1. tetragonal Pd₅ZnAs (space group P4/mmm): PBEsol+SOC DOS within ~0.2 eV of EF 0.442 states/eV per atom
2. cubic AgPtMo₆ (space group Pm3̄): DFT-LDA DOS within ~0.2 eV of EF 0.878 states/eV per atom
3. tetragonal CrTa₃ (space group P4/mmm), biaxial ε∥ = -1%, (100) plane: MS1 DOS within ~0.2 eV of EF 1.125 states/eV per atom, mean magnitude of the group velocity on the Fermi surface 4.665 10⁵ m/s, ΔE vs. the undeformed cell 2.796 meV/atom, average in-plane stress (σxx + σyy)/2 (tensile > 0) -2.619 GPa
4. CaZn3Al (space group I4mm), on the lattice of SrZn3Al: DFT-LDA DOS within ~0.2 eV of EF 0.449 states/eV per atom
5. tetragonal Fe₈Co (space group I4/mmm): DFT (PBEsol) DOS within ~0.2 eV of EF 1.606 states/eV per atom, isotropic shear modulus μ (Hill approximation) 198.3 GPa, Young's modulus (Voigt–Reuss–Hill average) 492.3 GPa, elastic constant C11 632.1 GPa, elastic constant C12 85.60 GPa, elastic constant C13 235.0 GPa
6. cubic RaRbF₆ (space group Pm3̄): DFT (PBEsol) DOS within ~0.2 eV of EF 1.383 states/eV per atom, isotropic shear modulus μ (Hill approximation) 12.74 GPa, Young's modulus (Voigt–Reuss–Hill average) 33.37 GPa, elastic constant C11 44.62 GPa, elastic constant C12 21.59 GPa, elastic constant C44 13.62 GPa
7. hexagonal Rh₅Mg (space group P6̄2m), biaxial ε∥ = +1%, (0001) plane: r²SCAN+D3(BJ) DOS within ~0.2 eV of EF 1.103 states/eV per atom, ΔE vs. the undeformed cell 3.465 meV/atom, average in-plane stress (σxx + σyy)/2 (tensile > 0) 3.987 GPa
8. TiNbGe (space group Ima2): DFT (PBEsol) DOS within ~0.2 eV of EF 0.641 states/eV per atom, isotropic shear modulus μ (Hill approximation) 107.2 GPa, Young's modulus (Voigt–Reuss–Hill average) 265.1 GPa, directionally averaged bare plasma frequency 3.662 eV, direction-averaged ρλ 13.29 10⁻¹⁶ Ω m², Poisson's ratio (Hill) 0.236
9. In2SnSTe2 (space group P3m1): hybrid DFT (HSE06) DOS within ~0.2 eV of EF 0.057 states/eV per atom, isotropic shear modulus μ (Hill approximation) 13.12 GPa, Young's modulus (Voigt–Reuss–Hill average) 34.49 GPa, elastic constant C11 61.28 GPa, elastic constant C12 33.59 GPa, elastic constant C13 22.30 GPa
10. orthorhombic Mo₂RuNb (space group Imm2): WC DOS within ~0.2 eV of EF 0.980 states/eV per atom, mean magnitude of the group velocity on the Fermi surface 3.804 10⁵ m/s
11. cubic IrNbMoTi (space group F4̄3m): DFT (r2SCAN) DOS within ~0.2 eV of EF 0.583 states/eV per atom, mean magnitude of the group velocity on the Fermi surface 2.967 10⁵ m/s, directionally averaged bare plasma frequency 3.410 eV, direction-averaged ρλ 18.23 10⁻¹⁶ Ω m²
12. MoPt3Al2 (space group P4/mmm), on the lattice of MoRu3Al2: PBEsol+SOC DOS within ~0.2 eV of EF 0.731 states/eV per atom, maximum site-projected spin moment 0.176 μ_B, highest atom-resolved orbital moment mL in absolute value 0.005 μ_B
13. cubic AlRuSc₂ (space group Fm3̄m), lattice fixed to that of Sc₂RuCo: hybrid DFT (HSE06) DOS within ~0.2 eV of EF 0.423 states/eV per atom, mean magnitude of the group velocity on the Fermi surface 5.383 10⁵ m/s
14. delta-SnAu (space group P6₃/mmc): r²SCAN+D3(BJ) DOS within ~0.2 eV of EF 0.317 states/eV per atom, mean magnitude of the group velocity on the Fermi surface 12.07 10⁵ m/s
15. orthorhombic Al₄CoNiIr₂ (space group Cmmm): vdW-DF2 DOS within ~0.2 eV of EF 0.467 states/eV per atom
16. tetragonal GaCu₂CaSi (space group I4mm): LAK DOS within ~0.2 eV of EF 0.387 states/eV per atom
17. tetragonal Zn₂Ti₃Si (space group P4/mmm): AM05 DOS within ~0.2 eV of EF 0.930 states/eV per atom
18. cubic IrGe (space group P2₁3), lattice fixed to that of CoGe: DFT (r2SCAN) DOS within ~0.2 eV of EF 0.090 states/eV per atom
19. hexagonal SnZrTiC (space group P6₃mc): rVV10 DOS within ~0.2 eV of EF 0.468 states/eV per atom
20. cubic ZrHf₃C (space group Pm3̄m): DFT (PBEsol) (remark: doubtful) DOS within ~0.2 eV of EF 1.233 states/eV per atom
21. ZrRhPtIn (space group I-4m2): r²SCAN+SOC DOS within ~0.2 eV of EF 0.281 states/eV per atom, mean magnitude of the group velocity on the Fermi surface 2.812 10⁵ m/s
22. SrMgZn3 (space group I-4m2): DFT (r2SCAN) DOS within ~0.2 eV of EF 0.531 states/eV per atom, directionally averaged bare plasma frequency 6.348 eV, unscreened plasma energy in the basal plane 6.508 eV, c-axis unscreened plasma energy 6.015 eV, direction-averaged ρλ 10.20 10⁻¹⁶ Ω m², basal-plane ρλ 9.338 10⁻¹⁶ Ω m²
23. monoclinic AlMoOCl₄ (space group C2/m): rVV10 DOS within ~0.2 eV of EF 0.408 states/eV per atom, spin polarisation near the Fermi level -17.96 %
24. trigonal Al₃AgTi (space group P3m1): r²SCAN+rVV10+SOC DOS within ~0.2 eV of EF 0.583 states/eV per atom
25. monoclinic InZn₂CoMg₂ (space group C2/m): hybrid DFT (HSE06) DOS within ~0.2 eV of EF 0.323 states/eV per atom
26. tetragonal Cu₃NbMg₂ (space group P4/mmm): DFT (r2SCAN) DOS within ~0.2 eV of EF 0.418 states/eV per atom, directionally averaged bare plasma frequency 5.865 eV, unscreened plasma energy in the basal plane 6.723 eV, c-axis unscreened plasma energy 3.578 eV, direction-averaged ρλ 10.56 10⁻¹⁶ Ω m², basal-plane ρλ 8.059 10⁻¹⁶ Ω m²
27. orthorhombic Cu₃Ir (space group Pmmm): AM05 DOS within ~0.2 eV of EF 0.721 states/eV per atom, mean magnitude of the group velocity on the Fermi surface 4.365 10⁵ m/s, isotropic shear modulus μ (Hill approximation) 64.35 GPa, Young's modulus (Voigt–Reuss–Hill average) 174.8 GPa, Poisson's ratio (Hill) 0.359, aggregate compressional wave velocity VP 4.730 km/s
28. CaZn3Ga (space group I4mm), on the lattice of SrZn3Ga: hybrid DFT (HSE06) DOS within ~0.2 eV of EF 0.357 states/eV per atom
29. tetragonal AgCu₂ (space group P4/nmm): r²SCAN+SOC DOS within ~0.2 eV of EF 0.289 states/eV per atom
30. SrGaN (space group P4/nmm), -3% uniaxial strain along [100]: DFT (PBEsol) DOS within ~0.2 eV of EF 0.177 states/eV per atom, ΔE vs. the undeformed cell 4.718 meV/atom, σ (uniaxial, tension positive) -2.860 GPa
31. tetragonal Al₅AgCu₄ (space group P4/mmm): AM05 DOS within ~0.2 eV of EF 0.311 states/eV per atom
32. Mo3V (space group Cmcm): DFT (r2SCAN) DOS within ~0.2 eV of EF 0.519 states/eV per atom